Calculated properties

| crystal | space group | method | number of 5s electrons per tin atom in filled states | centroid of the occupied Sn 5s PDOS (E<sub>F</sub> = 0) [eV] | number of 5p electrons per tin atom in filled states | centroid of the occupied Sn 5p PDOS (E<sub>F</sub> = 0) [eV] | number of 5s electrons per antimony atom in filled states | centroid of the occupied Sb 5s PDOS (E<sub>F</sub> = 0) [eV] |
|---|---|---|---|---|---|---|---|---|
| LaPd<sub>2</sub>SbSn | P4/nmm | DFT (r2SCAN) | 1.4 | -7.69 | 2.8 | -2.66 | 1.6 | -9.67 |